## LiCaP [P-62m]
PBEsol results
conduction-band effective mass: 0.35 m_0

## F6 Sb1 Sc1 [R-3]
PBEsol results
remark: doubtful
conduction-band effective mass: 1.10 m_0

## Cs4K2Rb2Se3S [Fmm2]
PBEsol results
conduction-band effective mass: 0.33 m_0

## Be3 Se2 Te4 Zn3 [P1]
PBEsol results
remark: doubtful: it relaxed to a cell whose proportions differ from the given one's by over 8%
conduction-band effective mass: 0.32 m_0

## HfZrRh2As2 [R3m]
rMGGAC results
remark: doubtful
conduction-band effective mass: 0.43 m_0

## As1 Br3 Cl3 Mg1 Rb1 [P1]
BEEF-vdW results
conduction-band effective mass: 1.28 m_0

## Al1 As4 In4 P1 [Imm2]
HISS results
conduction-band effective mass: 0.08 m_0

## S3 Sb4 Se1 Te2 [R3m]
AK13 results
conduction-band effective mass: 0.86 m_0

## Cd2ZnS2Te [I-4m2]
PBEsol results
conduction-band effective mass: 0.09 m_0

## S2 Se4 Sn2 Zr1 [P3m1]
SCAN+rVV10 results
conduction-band effective mass: 0.47 m_0

## La3 Na3 S3 Se1 Te2 [Cm]
HSE06 results
remark: doubtful
conduction-band effective mass: 0.56 m_0

## Bi4 Sb2 Se3 [P-3m1]
rVV10 results
conduction-band effective mass: 0.06 m_0

## Br1 Cl3 Pb4 Te2 [Cm]
rSCAN results
conduction-band effective mass: 0.25 m_0

## O2 S5 Se1 Si4 [P1]
r2SCAN results
conduction-band effective mass: 0.62 m_0

## Cu2 Hg1 S4 Si1 [I-42m]
LDA results
conduction-band effective mass: 0.11 m_0

## CdZn3Se3Te [P3m1]
mBJ results
conduction-band effective mass: 0.19 m_0

## Br6 In1 Rb1 Sn1 [P312]
HISS results
conduction-band effective mass: 0.82 m_0

## Ga1 La3 O12 Sc4 [P-1]
r2SCAN results
conduction-band effective mass: 1.20 m_0

## Bi1 F4 In1 [C2/c]
r²SCAN+SOC results
conduction-band effective mass: 0.85 m_0

## As1 Ca1 In1 O1 [P6_3mc]
MS-PBEl results
conduction-band effective mass: 0.13 m_0

## Pb1 S3 Sr2 [P-3m1]
PBEsol results
conduction-band effective mass: 0.31 m_0

## La1 Mg2 Nb1 O6 [R3]
PBEsol results
remark: doubtful
conduction-band effective mass: 2.53 m_0

## C2 Mg1 N4 Zn1 [R-3m], superlattice period 1 + 1
r2SCAN results
conduction-band effective mass: 0.84 m_0

## Ca1 Sn1 Sr2 Te4 [P2/m]
HLE17 results
remark: doubtful
conduction-band effective mass: 0.32 m_0

## LiAuO2 [Cmcm]
PBEsol results
conduction-band effective mass: 0.84 m_0

## KNaLiAs [R3m]
r2SCAN results
conduction-band effective mass: 0.14 m_0

## Al3 In1 P3 Sb1 [Pmm2]
HSE06 results
remark: doubtful
conduction-band effective mass: 0.29 m_0

## Se5 Sn2 [C2/m]
BEEF-vdW results
conduction-band effective mass: 0.23 m_0

## Ba2 H2 I2 O1 S1 [Cm]
r²SCAN+rVV10 results
conduction-band effective mass: 0.79 m_0

## Cs2 Pt1 S2 [Immm]
HSE06 results
remark: doubtful
conduction-band effective mass: 0.92 m_0

## Mg6 S5 Te1 [Cm]
HSE06+D3(BJ) results
conduction-band effective mass: 0.26 m_0

## Ge1 Li2 Mg1 S2 Se2 [C2]
r2SCAN results
remark: doubtful
conduction-band effective mass: 0.55 m_0